Calculated properties

Formula; Space group; Case; Functional; Remark; Result
Zn4Mg3O7; Imm2; neutral V(Zn) defect (site 2 of 2), 28-atom cell; r²SCAN+D3(BJ)-ATM; -; "M_tot per cell 2 Bohr magnetons; largest local spin magnetic moment μ_spin 0.413 Bohr magnetons"
FrAuCl3; I4/mmm; Ni substituting for Au (4-fold site), 1 in 8; N12; -; "M_tot per cell 0.988 Bohr magnetons; largest local spin magnetic moment μ_spin 0.574 Bohr magnetons"
HfRb2ClBr5; I4mm; Se(Br) defect (5-fold site), 1 in 20; r²SCAN+rVV10; -; "M_tot per cell 1 Bohr magnetons; largest local spin magnetic moment μ_spin 0.585 Bohr magnetons"
MgNa2H4Se2O10; P-1; Cd(Na) defect, 1 in 4; r²SCAN; -; "M_tot per cell 1 Bohr magnetons; largest local spin magnetic moment μ_spin 0.409 Bohr magnetons"
Ba3SiO; Imma; neutral V(Si) defect, 30-atom cell; r²SCAN+rVV10; -; "M_tot per cell 1.926 Bohr magnetons; largest local spin magnetic moment μ_spin 0.087 Bohr magnetons"
silicon(II) chloride; Pnma; As(Si) defect, 1 in 8; rVV10; doubtful; "M_tot per cell 0.118 Bohr magnetons; largest local spin magnetic moment μ_spin 0.014 Bohr magnetons"
tetragonal silicon(IV) sulfide; -; Li(Si) defect, 1 in 8; r²SCAN+rVV10; -; "M_tot per cell 1 Bohr magnetons; largest local spin magnetic moment μ_spin 0.323 Bohr magnetons"
rhombohedral lanthanum cobalt oxide; -; neutral V(O) defect, 40-atom cell; r²SCAN; -; "M_tot per cell 14 Bohr magnetons; largest local spin magnetic moment μ_spin 2.142 Bohr magnetons"
hcp Co; P63/mmc; Hf substituting for Co, 1 in 36; r²SCAN+rVV10; doubtful; M_tot per cell 59.6 Bohr magnetons
galena (PbS); Fm-3m; Ni substituting for Pb, 1 in 16; BLYP; -; "M_tot per cell 2 Bohr magnetons; largest local spin magnetic moment μ_spin 1.228 Bohr magnetons"
Mn2CoAl; F-43m; Sn substituting for Co, 1 in 8; r²SCAN+rVV10; doubtful: the moment doesn't fit the electron count, so bands are partly filled on this k-mesh; "M_tot per cell 68.74 Bohr magnetons; largest local spin magnetic moment μ_spin 3.875 Bohr magnetons"
Cu3AsS4; Pmn21; Fe(Cu) defect (site 1 of 2), 1 in 12; r²SCAN+rVV10; -; "M_tot per cell 3.063 Bohr magnetons; largest local spin magnetic moment μ_spin 3.172 Bohr magnetons"